- amorphous indium-zinc oxide (1:3 In:Zn), In atom (bonded to 5 O; to 6 O without the defect; 2.30 Å from the defect) at an O vacancy (charge +2; the missing O was bonded to 1 In and 4 Zn; nearest metals Zn at 2.0 Å, Zn at 2.0 Å, In at 2.3 Å, Zn at 2.8 Å and Zn at 2.9 Å): r²SCAN (remark: not checked against measurements; a learned potential made the glass; without the cell's charged background, about 0.2 eV higher per unit of positive charge; with the core hole its sign may differ) initial-state chemical shift of the In 1s binding energy from its mean in the defect-free film 0.43 eV, initial-state In 1s core-level binding energy shift relative to the same atom in the defect-free structure 0.08 eV
- Pd15P2 in R-3: rev-vdW-DF2 maximum phonon frequency without LO-TO splitting 391 cm-1, E_ZPE 0.029 eV per atom, molar vibrational entropy at 298 K (per mole of formula units) 626.3 J/(mol K)
- elementary step CH3C(O)O* + * → CH2C(O)O* + H* on Ir(211): r²SCAN+rVV10//rev-vdW-DF2 (remark: not checked against measurements) energy change of the surface reaction, each species adsorbed on its own 0.15 eV
- gas-phase reaction GeMe3(NEtMe) → GeMe2(NEtMe) + Me: PBE0-D3(BJ) Ge-C bond distance to the departing ligand in the reactant complex 1.957 Å, total Wiberg-Mayer bond order to the dissociating ligand 0.87, relaxed bond force constant k_relaxed for the bond that dissociates 247 N/m, net Bader charge on the leaving group in the reactant -0.40 e, ΔE_elec for dissociation into unrelaxed fragments 362 kJ/mol
- aqueous oxidation of the Si-H bond of Si(OSiH3)(SiH3)(OH)-H (a cluster model of silicon with oxygen) by H2O2, 3 further explicit waters, etchant at 1 mol/L, multistep oxidation: ωB97M-V/C-PCM//B3LYP-D4 (remark: this method missed its lab check) G(reactant complex) − G(separated reactants) at 25 °C 26.8 kJ/mol, Gibbs free energy of the intermediate (adduct) relative to the separated reactants at 25 °C 68.1 kJ/mol, second transition-state free energy at 25 °C for oxygen–hydrogen bond formation with hydrogen transfer and cleavage of the Si–H and O–O bonds, referenced to infinitely separated reactants 122.4 kJ/mol, Gibbs energy ΔG of the post-reactive complex relative to the reactants at infinite separation (25 °C) -437.2 kJ/mol
- Rh(110) with one Rh atom 5.2 Å below the surface replaced by Mo: rev-vdW-DF2 Mo height above the topmost atoms of the clean surface -5.23 Å, off-center displacement of Mo 0.00 Å, distance between Mo and the closest Rh atom 2.63 Å, QTAIM charge of Mo 0.98 e, maximum host-atom displacement 0.05 Å
- amorphous In-Ga-Zn oxide (In:Ga:Zn = 2:2:1), O atom (bonded to 2 In and 1 Ga at 1.90 to 2.14 Å), defect-free, quenched sample 8: r²SCAN (remark: such values missed their lab check; a learned potential made the glass) ¹⁷O quadrupolar coupling constant C_Q 6.17 MHz, EFG asymmetry parameter η 0.36
- a-InGaZnO4 (low density, 5.53 g/cc), In atom (bonded to 6 O at 2.10 to 2.28 Å), defect-free, quenched sample 3: r²SCAN (remark: such values missed their lab check, which had only other elements; a learned potential made the glass) ¹¹⁵In nuclear quadrupole coupling constant (C_Q) 73 MHz, EFG asymmetry parameter η 0.60